Computed values

Compound  System  Theory  Remark  Isotropic part of the ¹³⁹La hyperfine tensor [MHz]  Anisotropic ¹³⁹La hyperfine coupling constant b (A∥ = a + 2b) [MHz]
A-lanthana  missing La atom, charge -2, spin 1/2, about Cs symmetry, nucleus: La with 7 O at 2.29 to 2.93 Å, 4.86 Å from the atom with the most spin  hybrid DFT (HSE06)  this charge is never the stable one; the state is in doubt; the isotropic part lacks core polarization  30.7  14.5